First-principles data

Crystal; Case; Theory; Remark; Result
melt-quenched amorphous Si42.86N57.14 (at.%); N-site vacancy (V_N); HSE06; "this method failed its lab check in oxides; a learned potential made the glass; the carrier often lies away from the defect"; standard deviation over sites of the transition level above valence band (+2/+1) 0.49 eV
amorphous TiO2; Nb on Ti's site; HSE06; "this method failed its lab check; a learned potential made the glass; the carrier often lies away from the defect"; "standard deviation over sites of the transition level above valence band (0/-1) 0.16 eV; standard deviation over sites of the transition level above valence band (+1/-1) 0.08 eV"